Crystal & Space group & System & Method & Result \\
\hline
ScSb3Se4Te2 & R3m & +1% uniaxial strain along [0001] & PBE+D3(BJ) & volume per atom 27 Å3/atom \\
Bi2S3 & - & sheet, in-plane εxx = εyy = +1% & PBE0@PBE & calculated Eg (direct) 2.661 eV \\